KGaO₂ (potassium gallium oxide) (I4̄2d, no. 122) by DFT-PBEsol => calculated bandgap 3.13 eV